Calculated properties

r2SCAN on HSE06 geometries predicts that the H-F pair (H<sub>i</sub>–F<sub>O</sub>) in monoclinic zirconia (P2<sub>1</sub>/c, No. 14) (charge +1, spin 1/2, on the O site with 3 Zr at a mean 2.09 Å, about C1 symmetry, nucleus: Zr with 7 O at 2.05 to 2.25 Å, 3.34 Å from the atom with the most spin) (remark: hardly checked against measurements for such a metal; this charge is never the stable one; much of the isotropic part may be the PAW potential's error; the isotropic part is numerically unsure by about 3 MHz; the orbital term is left out, and may be large; the isotropic part lacks core polarization; in a test radical the isotropic part was over 25% off the all-electron value) has a ⁹¹Zr Fermi contact term A<sub>iso</sub> of -5.65 MHz.
PBEsol on HSE06 geometries predicts that a Si dopant on a Hf site in HZO (HfZrO<sub>4</sub>) (Pc, No. 7) (polar orthorhombic phase, Hf and Zr in alternate (001) planes, charge +1, spin 1/2, about C1 symmetry, nucleus: Zr with 7 O at 2.03 to 2.27 Å, 3.73 Å from the atom with the most spin) (remark: the isotropic part is numerically unsure by about 3 MHz; the isotropic part lacks core polarization) has a ⁹¹Zr Fermi contact term A<sub>iso</sub> of 2.38 MHz.